Tb2O2S (space group P-3m1), at 600 K
functional: r²SCAN
lattice thermal conductivity κL: 7.2 W/(m K)
lattice thermal conductivity κ_pure of isotopically pure material: 7.2 W/(m K)
κ_lat (grain size 100 nm): 4.9 W/(m K)
lattice thermal diffusivity: 3.0 mm²/s
volumetric heat capacity at constant volume: 2.38 MJ/(m³ K)
heat-capacity-weighted anharmonic phonon linewidth as a percentage of frequency: 2.5